Task: estimate the DFT (r2SCAN) result for the (001) surface of scheelite-type KTcO4 [I41/a] (6.3 Å film).
Answer: avg. NN distance rNN 1.887 Å, slab thickness between the outermost nuclei 5.005 Å and minimum interatomic distance 1.703 Å

Task: estimate the DFT-PBEsol result for the (10-10) facet of gadolinium palladium antimonide (GdPdSb) [P6_3mc, No. 186] (15.8 Å film).
Answer: avg. NN distance rNN 2.771 Å, slab thickness between the outermost nuclei 14.55 Å and minimum interatomic distance 2.630 Å

Task: estimate the DFT (r2SCAN) result for a (100)-oriented intermetallic PtAu surface [Cmmm, No. 65] (5.6 Å film).
Answer: avg. NN distance rNN 2.640 Å, slab thickness between the outermost nuclei 4.227 Å and minimum interatomic distance 2.587 Å

Q: What does DFT (r2SCAN) give for a (11-20)-oriented O3-sodium titanium disulfide surface (10.4 Å film)?
A: The avg. NN distance rNN is 2.487 Å, the slab thickness between the outermost nuclei is 9.274 Å and the minimum interatomic distance is 2.318 Å.

Q: What does DFT (r2SCAN) give for the (001) facet of barium palladium germanide (BaPdGe) [P2_13, No. 198] (13.5 Å film)?
A: The avg. NN distance rNN is 2.666 Å, the slab thickness between the outermost nuclei is 11.99 Å and the minimum interatomic distance is 2.388 Å.

Q: What does DFT (r2SCAN) give for the (010) facet of manganese titanium selenide (Mn2TiSe4) [Cm, No. 8] (5.2 Å film)?
A: The avg. NN distance rNN is 2.456 Å, the slab thickness between the outermost nuclei is 6.153 Å and the minimum interatomic distance is 2.358 Å.

Task: estimate the DFT (r2SCAN) result for the (110) surface of Ti2WAl [P4/mmm] (6.8 Å film).
Answer: avg. NN distance rNN 2.690 Å, slab thickness between the outermost nuclei 4.697 Å and minimum interatomic distance 2.648 Å

Q: What does DFT-PBEsol give for a film with its surfaces parallel to the (100) planes of intermetallic HfTi2Al2 (about 7 Å thick (on the ordered crystal's own axes), with Ga for the outermost Al)?
A: The avg. NN distance rNN is 2.672 Å, the separation of the outermost nuclei along the surface normal is 5.996 Å and the nearest-neighbor distance between a substituted site and the rest of the film is 2.588 Å.

Task: estimate the DFT (r2SCAN) result for the (100) surface of PbTe2 [I4/mcm] (6.9 Å film).
Answer: avg. NN distance rNN 2.938 Å, slab thickness between the outermost nuclei 5.592 Å and minimum interatomic distance 2.776 Å

Task: estimate the DFT (r2SCAN) result for the (001) facet of cobalt gallium selenide (Co4GaSe8) [F-43m, No. 216] (10.0 Å film).
Answer: avg. NN distance rNN 2.328 Å, slab thickness between the outermost nuclei 7.857 Å and minimum interatomic distance 2.237 Å

Q: What does DFT-PBEsol give for a film with its surfaces parallel to the (110) planes of intermetallic Sc2RuIr (about 9 Å thick, with Co for the outermost Ir)?
A: The avg. NN distance rNN is 2.624 Å, the separation of the outermost nuclei along the surface normal is 6.675 Å and the nearest-neighbor distance between a substituted site and the rest of the film is 2.528 Å.

Q: What does DFT (r2SCAN) give for the (010) facet of vanadium boride (V3B4) [Immm, No. 71] (7.5 Å film)?
A: The avg. NN distance rNN is 1.930 Å, the slab thickness between the outermost nuclei is 6.177 Å and the minimum interatomic distance is 1.713 Å.